Computed values

amorphous-phase InGaZnO₄, hydroxyl's O at interstitial H (charge +1); LAK with a full core hole on r2SCAN geometries (remark: such values missed their lab check; a learned potential made the glass; some sites aren't minima in HSE06; some sites include a lasting rearrangement of the glass); ⟨E_onset⟩ of the O K edge (mean of 4 sites coordinated to 2 In, σ_abs = 0.25 Mb, broadening 1 eV, aligned to exp. ZnO peak): 533.10 eV; site-averaged oxygen K-edge X-ray absorption onset for the 7 atoms bound to 2 indium and 1 gallium (taken at 0.25 Mb after 1 eV broadening and calibration to the experimental peak of ZnO): 533.57 eV; site-averaged oxygen K-edge X-ray absorption onset for the 9 atoms bound to 1 indium and 1 gallium (taken at 0.25 Mb after 1 eV broadening and calibration to the experimental peak of ZnO): 533.42 eV
rhombohedral BaTiO3 [R3m], Pt on Ba's site, in the growth that favours it most, with chemical potentials relative to the elements of 0 eV for Pt and -5.79 eV for Ba; r2SCAN with HSE06 band edges (remark: not checked against measurements); formation energy E_f of the defect with charge +5 for a Fermi level at the top of the valence band: -3.37 eV; formation energy E_f of the defect with charge +2 for a Fermi level at the top of the valence band: -0.96 eV; formation energy E_f of the defect with charge +1 for a Fermi level at the top of the valence band: 0.60 eV; formation energy E_f of the defect with charge 0 for a Fermi level at the top of the valence band: 2.35 eV; formation energy (EF = Eg/2): 2.35 eV